Simulation summary

Task: estimate the LDA on r²SCAN+rVV10 geometries result for a free-standing (112) slab of tetragonal (P42/nmc) ZrO2 with 3 cation layers (indexed on a 3.6 × 3.6 × 5.2 Å cell, bare, held to its symmetry) (remark: not checked against measurements).
Answer: total energy of the corresponding bulk phase relative to the bulk m-phase (P21/c) 54.7 meV per cation

Q: What does r²SCAN+rVV10 give for an isolated slab with 5 metal-atom layers built from bulk antipolar Pbca Hf0.5Zr0.5O2 in the (011) orientation (indexed on a 10.0 × 5.2 × 5.1 Å cell, Hf and Zr in alternate planes, bare) (remark: not checked against measurements; it may have no barrier to the lower form; only metastable)?
A: The size of the in-plane polar shift between the cation and anion sublattices in the middle of the film is 0.027 Å and the out-of-plane cation–anion polar displacement magnitude δ⊥ at the film center is 0.016 Å.

Q: What does r²SCAN + spin-orbit coupling give for Cu4Hf3Si4 (Immm) (r2SCAN structure, axes a < b < c)?
A: The specific Sharvin conductance, (001) plane is 0.386 ×10¹⁵ S/m², the specific Sharvin conductance, (100) plane is 0.365 ×10¹⁵ S/m², the specific Sharvin conductance, (010) plane is 0.501 ×10¹⁵ S/m², the specific Sharvin conductance, (110) plane is 0.406 ×10¹⁵ S/m², the specific Sharvin conductance, (101) plane is 0.361 ×10¹⁵ S/m² and the specific Sharvin conductance, (011) plane is 0.479 ×10¹⁵ S/m².

Task: estimate the CCSD(T)//ωB97X-D3(BJ) result for the gas-phase dissociative ionization e⁻ + PH2Me → PH2 + CH3⁺ + 2 e⁻ (remark: not checked against measurements).
Answer: minimum energy thermochemically required for the reaction at 0 K 12.79 eV

Q: What does binary-encounter-Bethe (BEB) theory on Hartree-Fock orbitals with an ωB97M-V threshold give for gaseous NbO(OH)3 (name: trihydroxooxoniobium) (remark: not checked against measurements; Hartree-Fock's electronic state may differ from DFT's)?
A: The 12 eV total electron ionisation (EI) cross-section is 0.0346 Å², the 15 eV total electron ionisation (EI) cross-section is 0.732 Å², the 20 eV total electron ionisation (EI) cross-section is 2.67 Å², the 30 eV total electron ionisation (EI) cross-section is 5.92 Å², the 50 eV total electron ionisation (EI) cross-section is 9.02 Å² and the 70 eV total electron ionisation (EI) cross-section is 10.2 Å².

Task: estimate the transition-state theory on ωB97M-V//r²SCAN+rVV10 result for the reaction O-[C3H9Si]* + MoO2Br2 → O-MoO2Br* + [C3H9Si]Br at a full inhibitor layer of (dimethylamino)trimethylsilane (bound by SiMe3(NMe2) + H* → SiC3H9* + C2H7N; 2.8 per nm²), less one molecule per cell, on amorphous SiO2 with 4.1 OH per nm² (1.45 nm² cell, gas at 10 Pa) (remark: not checked against measurements; one patch of a glass that a learned potential made; the slab has a lower form; with estimated vibrations).
Answer: log10 of the net rate per site in s⁻¹ at 250 °C, for this reaction in the absence of competing ones -9.6, log10 of the net rate per site in s⁻¹ at 400 °C, for this reaction in the absence of competing ones -7.6 and log10 of the net rate per site in s⁻¹ at 550 °C, for this reaction in the absence of competing ones -6.3

Q: What does CCSD(T)//ωB97X-D3(BJ) give for the vapor-phase conversion of WF6 and SiH3 into WF5 and SiH3F by an abstraction mechanism (remark: the same calculation in ωB97M-V missed its lab check on transition metals' reaction enthalpies; strong spin-orbit coupling is left out)?
A: The ΔrH(298 K) is -131.7 kJ mol⁻¹.

Task: estimate the DD-PBE0 result for N on O's site in amorphous In-Zn oxide (In:Zn = 1:5) (at an O site originally bonded to Zn at 1.98 Å, Zn at 2.01 Å, In at 2.16 Å, In at 2.23 Å) (remark: a learned potential made the glass; not checked against measurements, and a related check on crystals missed; one site in one model).
Answer: (+/−) level's depth below the conduction band minimum 1.03 eV and (+/−) level relative to the valence band maximum 1.68 eV

Q: What does ωB97X-D3(BJ) give for gaseous CrO2F⁻ (triplet, anion of: fluorodioxochromium)?
A: The zero-point energy EZP is 0.205 eV.

Task: estimate the HSE06 on r²SCAN geometries result for an O atom (bonded to 1 Ga and 2 Zn; 3.94 Å from the defect) at an O vacancy (charge +2; the missing O was bonded to 1 In and 3 Zn; nearest metals Zn at 1.9 Å, Zn at 2.1 Å, In at 2.2 Å, Zn at 2.5 Å and Zn at 3.6 Å) in amorphous In-Ga-Zn oxide (In:Ga:Zn = 1:1:4) (remark: such values missed their lab check; a learned potential made the glass).
Answer: ¹⁷O quadrupole coupling constant (C_Q) 5.22 MHz

Task: estimate the r²SCAN ΔSCF on r²SCAN+rVV10 geometries result for a Hf atom (in C3H9HfNO; bonded to N and O, and to 3 O of the surface) of the adsorbed product of the step (O)2Hf(NEtMe)2* + H2O → (O)2Hf(NEtMe)(OH)* + HNEtMe (earlier: Hf(NEtMe)4 binds at O-H and loses NEtMe as HNEtMe, then the grafted group loses NEtMe as HNEtMe to another O-H) on hydroxylated monoclinic HfO2(-111) surface (2.3 terminal OH/nm², 2.3 bridging OH/nm²) (coverage 0.76 per nm²) (remark: its lab check passed, but had no case like this; the product may have lower forms; less sure for a transition metal in a compound).
Answer: ΔEB(Hf 4f7/2) relative to the substrate line -0.52 eV, Hf 4f7/2 initial-state shift vs. the substrate line -0.69 eV and Hf 4f7/2 core-level shift from the substrate line (final-state part only) 0.17 eV

Task: estimate the optB88-vdW//rev-vdW-DF2 result for *MoBr2 → *MoBr + *Br on Mo(110) predosed with boron to 23.2 atoms nm⁻² (1.12 nm² cell) (remark: this method puts whole depositions too far uphill).
Answer: ΔE_rxn (species adsorbed separately) -0.40 eV